At the ωB97M-V/SMD//B3LYP-D4 with no outer waters level, the aqueous conversion of [Hf(C2H4NO2)2(OH)2(H2O)] (pentagonal bipyramidal, singlet, ligand bound by 2 amine N and 2 carboxyl O) to [Hf(C2H4NO2)(C2H5NO2)(OH)3(H2O)] (capped octahedral, singlet, ligand bound by 1 amine N and 2 carboxyl O, protonated at amine N) (balanced by liquid water; ligand, in any protonation state: glycinate) (remark: not checked against measurements) shows a ΔG⦵ at 25 °C of 20.3 kJ mol⁻¹.

At the r²SCAN+rVV10 level, lone Sb atom on a substrate-free h-BN monolayer with a four-atom hole left by taking out one B and its three nearest neighbours (at the first-order saddle point of the penetration path) shows an out-of-plane distance from the centre plane of the sheet of 0.06 angstrom, a net Bader charge of Sb of -0.11 e, a local magnetic moment on the Sb atom from Hirshfeld partitioning of 0.07 μ_B, a M_tot of 1 μ_B, a minimum Sb–B separation of 2.17 angstrom and an energy required to deform the sheet of 5.67 eV.

According to transition-state theory on RPBE//r²SCAN+rVV10, the reaction In (adatom) + Ge (top layer) → In (top layer) + Ge (adatom) (an adatom's exchange into the top layer) on clean Ge-terminated Si(001)-(2×1) (in-plane supercell area 2.36 nm²) (remark: not checked against measurements; its electronic state is in doubt) has a lg(k/s⁻¹) at 400 °C of 2.2, a lg(k/s⁻¹) at 600 °C of 4.6, a lg(k/s⁻¹) at 800 °C of 6.1 and a lg(k/s⁻¹) at 1000 °C of 7.2.

At the RPBE + transition-state theory with a kT/h prefactor level, near-interface V_O for SiO2 on the polar c-plane faces of 4H-SiC (0.4 Å into the amorphous SiO2 from interface 2, the C face, (000-1), of 4H-SiC against SiO2, total charge 0, reaction: Si-C + H2O → Si-OH + H-C) (remark: one path at one site in one model; not checked against measurements) shows a log10 of the forward rate constant (s⁻¹) from the ZPE-corrected barrier at 125 °C of 10.6, a log10 of the forward rate constant (s⁻¹) from the ZPE-corrected barrier at 400 °C of 11.8, a log10(k_reverse [s⁻¹]) at 125 °C, incl. ZPE of -26.9 and a log10(k_reverse [s⁻¹]) at 400 °C, incl. ZPE of -10.4.

According to ωB97M-V//PBE0-D3(BJ), the gas-phase reaction MoMe6 + H2O → MoMe5(OH) + CH4 (remark: not checked against measurements; the barrier from the reactants' complex may be much higher) has a one-step enthalpic barrier at 298 K, measured from the isolated reactants of 51.7 kJ mol⁻¹, a Gibbs free energy of activation at 298 K and 1 bar (one step, relative to separated reactants) of 101 kJ mol⁻¹, a Gibbs free energy of activation at 500 K and 1 bar (one step, relative to separated reactants) of 133 kJ mol⁻¹ and a Gibbs free energy of activation at 700 K and 1 bar (one step, relative to separated reactants) of 166 kJ mol⁻¹.

At the r²SCAN+rVV10//rev-vdW-DF2 level, SiHCH3* ⟶ SiCH3* + H* at the Si-terminated (011) facet of RhSi (MnP structure type, lattice constants b < a < c) (remark: not checked against measurements) shows a surface reaction energy ΔE, each adsorbate in its own cell of -0.01 eV.

According to DFT-r2SCAN, an O atom (bonded to 1 In and 2 Ga; 3.24 Å from the defect) at an O vacancy (charge 0; the missing O was bonded to 1 In and 1 Ga; nearest metals In at 1.6 Å, Ga at 1.6 Å, In at 3.2 Å, Zn at 3.6 Å and Ga at 3.8 Å) in reduced-density amorphous InGaZnO4 (ρ = 4.75 g cm⁻³) (remark: such values missed their lab check; a learned potential made the glass) has a ¹⁷O quadrupole coupling C_Q (eQV_zz/h) of 5.32 MHz and a quadrupole asymmetry parameter η of 0.20.

At the transition-state theory on r²SCAN+rVV10 level, the reaction O-H* + AlMe3 → O-AlMe2* + CH4 (AlMe3 = trimethylaluminium) at a full inhibitor layer of aniline (bound by aniline + OH* → C6H6N* + H2O; 4.5 per nm²), less one molecule per cell, on amorphous Al2O3 with 7.2 OH per 100 Å² of surface (cell footprint 1.11 nm², gas pressure set to 10 Pa) (remark: not checked against measurements; one patch of a glass that a learned potential made; the slab has a lower form; with estimated vibrations) shows a log10(A / s⁻¹) for the reaction from the adsorbed state at 250 °C of 9.1 and a log k (base 10, k in s⁻¹) for the surface reaction from the adsorbed state at 250 °C of 0.2.